First-principles data

Within r2SCAN, Ca2Y (space group Cmcm) is found to have an average volume per atom of 38.8 Å3/atom.

Within r2SCAN, Fr2KBiF6 (space group Fm-3m) is found to have a G of 15.5 GPa, a Young's modulus of elasticity of 40.1 GPa, a lateral contraction ratio ν of 0.29, a density ρ of 5.97 g/cm3, an incompressibility K of 32.3 GPa and a universal anisotropy factor A_U of 1.0.

Within r2SCAN+rVV10, Cs2LiInBr6 (space group R-3m) is found to have an average volume per atom of 32.0 Å3/atom.

KNa2PuBr6 (space group R3) was studied in r2SCAN+rVV10, where its μ_0M_s equals 0.18 T.

La2CoPtO6 (space group R-3) was studied in r2SCAN+U, where its electron eff. mass (ab plane) equals 2.5 m₀ and its m_e*[001] equals 2.5 m₀.

Within r2SCAN+rVV10, RaMgS2 (space group Pmmn) is found to have an E above hull of 3 meV per atom, a cohesive energy of 4.41 eV per atom, a density ρ of 4.94 g/cm3 and an E_form (SOC) of -1.997 eV per atom.

LiMgBeH5 (space group C2/c) was studied in r2SCAN, where its EFG tensor eigenvalue V_zz for Li equals -0.24 ×10²¹ V/m², its asymmetry parameter η of the Li EFG tensor equals 0.45, its magnitude of e²qQ/h at the Li site equals 0.235 MHz, its highest Li NQR frequency equals 0.122 MHz, its EFG tensor eigenvalue V_zz for Mg equals -2.08 ×10²¹ V/m² and its asymmetry parameter η of the Mg EFG tensor equals 0.26.

Within r2SCAN, Hf2Ir3Sn2 (space group R3m) is found to have an avg. Bader charge (Hf) of 1.80 e, an avg. Bader charge (Ir) of -1.53 e and an avg. Bader charge (Sn) of 0.50 e.